DFT results

We ran HSE06 hybrid DFT on the (La_Zr + Sc_Zr) complex in monoclinic zirconia (charge -1, spin 1/2, about C1 symmetry, nucleus: Sc with 7 O at 2.03 to 2.66 Å, part of the defect, 2.04 Å from the atom with the most spin) (remark: transition-metal guests' couplings missed their lab check; this charge is never the stable one) and found that its ⁴⁵Sc HFC principal component Aii (smallest by absolute value) is -10.2 MHz, its intermediate-magnitude principal value of the ⁴⁵Sc hyperfine tensor is -12.7 MHz, its scandium-45 principal hyperfine parameter of greatest magnitude is -13.0 MHz and its core-polarisation contribution to A_iso(⁴⁵Sc) is 1.47 MHz.